DFT results

Calculations on tetragonal MgZrCoIn (P4/nmm) with hybrid DFT (HSE06) yield a calculated Eg of 0.00 eV.